Simulation summary

Task: estimate the r2SCAN-D4/SMD//B3LYP-D4 result for the aqueous cleavage of the Si-O bond of SiF3-OAl(OH)3⁻ (a cluster model of a silicate of Al) by water (helped by H3PO4) (3 further explicit waters, etchant at 1 mol/L, associative path) (remark: this method missed its lab check; the change with temperature is unreliable; the vibrations don't confirm a saddle; the metal has fewer neighbors than in many solids, so may react far more easily than its film; the metal may hold too few waters; forms with a further bridge, which can be much lower, were left out).
Answer: log10 of the Eyring rate constant per bond (s⁻¹) at 80 °C and 1 M etchant 6.6 and log10 of the Eyring rate constant per bond (s⁻¹) at 160 °C and 1 M etchant 5.6